According to HSE12s, Pb substituting for Zn in ZnTe (P6422) (1 in 12) has a calculated widest gap near the Fermi level of 1.143 eV and a calculated gap between filled and empty levels of 1.143 eV. Experimentally, undoped ZnTe (zincblende, F-43m) has a band gap of 2.28 eV (300 K).
According to HSE12s, titanium-site silver in beta-Ti3Au (Pm-3n) (1/24 substitution) has a density of states within about 0.4 eV of the Fermi level of 0.667 states/eV per atom.
At the r2SCAN meta-GGA level, FeNi5P (P4/mmm) shows a volume of 11.2 Å³ per atom.
According to r2SCAN meta-GGA, neutral hydrogen in an interstitial position in MgZrTa2O8 (P2) (pure-element reservoirs, 24-atom supercell) has a formation energy of 1.97 eV.